rev-vdW-DF2 gives a 2D sheet of rhombohedral C (R-3m) (1 layer) a cleavage energy E_cl of 0.35 J/m^2. TPSS predicts that trigonal CSi3 (P3m1) has a D(E) averaged from about 0.4 eV below to about 0.4 eV above E_F of 0.193 states/eV per atom.